Computed values

ωB97X-D3(BJ) run on the transition state of the gas-phase abstraction Cu(Me-amd) + NH2 → Cu(CH3NC(CH2)NCH3) + NH3, doublet path; Me-amd: N,N'-dimethylacetamidinate finished: C-H distance (breaking bond) = 1.47 Å, C-H Mayer bond order (breaking bond) = 0.54, N-H distance (forming bond) = 1.37 Å, N-H Mayer bond order (forming bond) = 0.42
r²SCAN run on amorphous Ga2O3, O atom (bonded to 3 Ga; 3.44 Å from the defect) (the higher in coupling of 2 such) at an O vacancy (charge +2; the missing O was bonded to 3 Ga; nearest metals Ga at 2.1 Å, Ga at 2.2 Å, Ga at 3.0 Å, Ga at 3.1 Å and Ga at 3.3 Å) (remark: such values missed their lab check; a learned potential made the glass) finished: quadrupole coupling C_Q of ¹⁷O = 5.18 MHz, field-gradient asymmetry η = 0.49